Computed values

Formula	Symmetry	System	Method	N(E) within ~0.4 eV of EF [states/eV per atom]
intermetallic BaRhIrSn₂	No. 129	-	WC	0.685
intermetallic LaNi₃Cu₂	No. 191	neutral Cu vacancy (VCu), 36-atom simulation cell	r2SCAN+SOC	0.664